## Ca3SSe2 (P-6m2)
HSE06@PBE results
calculated lowest direct band-gap energy E_dir: 3.822 eV

## SnGeSi2O8 (Cmm2), -1% biaxial strain in the (001) plane
GGA-PBE results
atomic volume: 9 Å3/atom